DFT-HSE06 predicts that CrInTe4 in P2/m (on the lattice of CrAuTe4) has an average DOS within approximately ±0.4 eV of the Fermi level of 0.438 states/eV per atom and a maximum site-projected spin moment of 3.263 μ_B.
r2SCAN+rVV10 gives AgCa₂AlTe₄ in I4̄2m, No. 121 a ΔHf of -0.95 eV/atom.
r2SCAN+rVV10 predicts that NbPt4S6Se4 in P3m1 (+1.6% uniaxial strain along [11-20]) has a volume of 20.2 Å3/atom.
CHGNet 0.3.0 (machine-learned potential) gives Mg₄Zn₃O₇ in R3m, No. 160 (ε_biax = -1.5% in the (112̄0) plane) a strain energy Es of 3.860 meV/atom and an average of the two in-plane principal stresses (tension taken as positive) of -4.174 GPa.